According to optPBE-vdW, substitutional Au on the Mg site in trigonal MgZnS2 in P3m1, trigonal (substituted fraction x = 1/9) has a computed widest DOS gap near the Fermi level E_F of 1.834 eV and a computed energy gap between occupied and unoccupied states of 0.000 eV. At the PET-OMAD-S (machine-learned potential) level, orthorhombic Sr2In3 in Fdd2, orthorhombic shows a shear modulus (VRH average) of 19.09 GPa, a VRH-averaged elastic modulus E of 48.19 GPa, a Hill-averaged Poisson ratio of 0.262, a speed of sound (longitudinal, polycrystalline) of 3.251 km s⁻¹, a transverse sound velocity v_t of the polycrystalline aggregate of 1.846 km s⁻¹ and a θ_D^el of 194.9 K. At the LDA level, the orthorhombic ZrCuGa(010) surface in Pnma, orthorhombic (film 4.1 angstroms in thickness) (remark: doubtful: it includes the strain energy of another functional's geometry) shows an E_surf of 1.95 J m-2. At the r2SCAN level, monoclinic Pt6Zn2Pb3Sb in Pm, monoclinic shows a K_0 of 116 GPa. At the PBEsol level, monoclinic InSnO2 in C2/m, monoclinic shows an average DOS within approximately ±0.4 eV of the Fermi level of 0.139 states/eV per atom, a shear modulus (VRH average) of 43.98 GPa, a VRH-averaged elastic modulus E of 117.0 GPa, a Hill-averaged Poisson ratio of 0.330, a speed of sound (longitudinal, polycrystalline) of 4.977 km s⁻¹ and a transverse sound velocity v_t of the polycrystalline aggregate of 2.507 km s⁻¹. According to HSE06, the tetragonal Nb2FePd(110) surface in P4/mmm, tetragonal (film 7.9 angstroms in thickness) (remark: doubtful: it includes the strain energy of another functional's geometry) has an E_surf of 2.22 J m-2. At the HSE12s level, the (10-10) surface of V2Ru in P-3m1 (10.7 Å film) shows a computed band-gap energy of 0.00 eV. According to r2SCAN, the (110) surface of Cs2NaFeCl6 double perovskite in Fm-3m (7.3 Å film) has a magnetic moment per atom of 0.50 Bohr magnetons per atom. At the HSE06 level, the (100) surface of Mn3Co4Ga in I4/mmm (9.9 Å film) shows an average DOS within approximately ±0.2 eV of the Fermi level of 0.255 states/eV per atom, a spin polarization P close to the Fermi level of 0.70 % and a maximum atom-resolved spin moment of 3.983 μB. At the PBEsol level, rhombohedral TiCoAl2 in R-3m, rhombohedral (remark: doubtful: the cell is unstable against strain in DFT) shows an elastic stiffness constant C11 of 193.7 GPa, an elastic stiffness constant C12 of 89.40 GPa, an elastic stiffness constant C13 of 78.36 GPa, an elastic stiffness constant C33 of 264.0 GPa and an elastic stiffness constant C44 of 30.37 GPa. At the HSE06 level, monoclinic PbGeSi16C2 in Cm, monoclinic (remark: doubtful: it includes the strain energy of another functional's geometry) shows a ΔH_f of 0.31 eV/atom. According to r2SCAN+rVV10, a neutral Ti-on-Ni antisite (site 1 of 3) in hexagonal TiNi7 in P-6m2, hexagonal (24-atom simulation cell) has an average DOS within approximately ±0.4 eV of the Fermi level of 0.981 states/eV per atom, a spin polarization P close to the Fermi level of -41.61 %, a total magnetization of the cell of 4.662 μB and a maximum atom-resolved spin moment of 0.766 μB. According to mTASK, orthorhombic AgCo2GaF8 in Cmmm, orthorhombic (remark: not the ground state) has a maximum atom-resolved spin moment of 2.853 μB. At the HISS level, tetragonal MnPt14Pd in P4/mmm, tetragonal shows an average DOS within approximately ±0.4 eV of the Fermi level of 0.520 states/eV per atom, a spin polarization P close to the Fermi level of -47.91 % and a maximum atom-resolved spin moment of 4.405 μB. According to r2SCAN, the tetragonal Fe4PtPd2Ni3(110) surface in P4mm, tetragonal (film 5.5 angstroms in thickness) has an electron work function of 4.66 eV. At the r2SCAN level, a neutral vacancy on the Hf sublattice (site 3 of 3) in a sheet of Hf2SSe3 (36-atom simulation cell) (remark: doubtful: the moment doesn't fit the electron count, so bands are partly filled on this k-mesh) shows a total magnetization of the cell of 3.052 μB and a maximum atom-resolved spin moment of 0.402 μB. At the r2SCAN level, a neutral vacancy on the B sublattice (site 1 of 2) in monoclinic In2B2PAs3 in Cm, monoclinic (32-atom simulation cell) shows a mean outward NN displacement Δr around the defect of -0.235 Å and a largest atomic shift in the host crystal of 1.742 Å. According to r2SCAN+D3(BJ), a 2D sheet of monoclinic Hf5SSe9 in Cm, monoclinic (1L) (remark: doubtful) has an effective mass of electrons of 0.38 m_0. According to r2SCAN, the monoclinic TlInF3(110) surface in C2/m, monoclinic (film 16.7 angstroms in thickness) has an E_surf of 0.25 J m-2. At the PBEsol level, the rhombohedral LaYAsSb(11-20) surface in R3m, rhombohedral (film 8.6 angstroms in thickness) shows an average DOS within approximately ±0.2 eV of the Fermi level of 0.236 states/eV per atom. According to optPBE-vdW, the (100) surface of YPd2Ga in Pnma (10.9 Å film) has an electron work function of 4.52 eV. At the r2SCAN level, rhombohedral Co4ZnGa3 in R-3m, rhombohedral shows an average volume per atom of 11.4 Å³/atom. According to HSE06, the tetragonal SrMg2Rh2(100) surface in P4/mbm, tetragonal (film 7.8 angstroms in thickness) (remark: doubtful: it includes the strain energy of another functional's geometry) has an E_surf of 1.33 J m-2. According to LDA, orthorhombic TaVIrCo2 in Cmmm, orthorhombic (remark: doubtful: it includes the strain energy of another functional's geometry) has a mixing energy relative to Ta2IrCo2 and V2IrCo2 in the P4/mbm structure of 28.31 meV per atom. According to PBEsol, the (11-20) surface of In2O3 in R-3 (11.1 Å film) has an electron affinity of 5.82 eV. As measured, In2O3 (Ia-3) has an electron affinity of 4.5 eV. At the HSE06 level, substitutional S on the O site (site 2 of 3) in monoclinic KInGe2O6 in C2/c, monoclinic (substituted fraction x = 1/24) (remark: doubtful: it includes the strain energy of another functional's geometry) shows a substitution energy E_sub of 3.11 eV. According to BEEF-vdW, the hexagonal ScCr6Ge6(10-11) surface in P6/mmm, hexagonal (film 3.8 angstroms in thickness) (remark: doubtful: it includes the strain energy of another functional's geometry) has an E_surf of 1.48 J m-2. According to PET-MAD-S 1.6+D3(BJ) (machine-learned potential), orthorhombic Zr4N4At3I in Fmm2, orthorhombic has an average volume per atom of 24.9 Å³/atom. According to LDA, the (001) surface of Fe2Ir5Ni2 in C2/m (11.1 Å film) (remark: not the ground state) has an average DOS within approximately ±0.2 eV of the Fermi level of 1.282 states/eV per atom, a spin polarization P close to the Fermi level of -1.97 % and a maximum atom-resolved spin moment of 2.925 μB. At the PBEsol level, Al substituting for Si (next to 4 Si, 7 Ti and 1 V) in Ti7VSi8 in Pmmm (1 in 16) shows an average DOS within approximately ±0.4 eV of the Fermi level of 0.629 states/eV per atom. At the optB88-vdW level, a neutral Si-on-Pd antisite (5-fold site) in tetragonal Sr2Pd3AlSi4 in P-4m2, tetragonal (30-atom simulation cell) shows an average DOS within approximately ±0.4 eV of the Fermi level of 0.346 states/eV per atom. At the optB86b-vdW level, a neutral Ge-on-Rh antisite in tetragonal SrRhGe3 in I4mm, tetragonal (25-atom simulation cell) shows an average DOS within approximately ±0.4 eV of the Fermi level of 0.343 states/eV per atom.